DFT results

r²SCAN run on a-InGaZnO4 at a low density of 5.24 g/cm³, O atom (bonded to 1 In and 2 Ga; 3.63 Å from the defect) at an O vacancy holding two H (charge 0; as two H on metals; the missing O was bonded to 2 Ga and 2 Zn; nearest metals Ga at 1.8 Å, Zn at 2.1 Å, Ga at 2.7 Å, Zn at 2.7 Å and Zn at 3.6 Å) (remark: not checked against measurements; a learned potential made the glass; includes a lasting rearrangement of the glass; with the core hole its sign may differ) finished: initial-state O 1s core-level shift (CLS) from the mean O binding energy in the defect-free film = -0.04 eV, O 1s binding energy shift in the initial-state approximation, relative to the same atom without the defect = -0.22 eV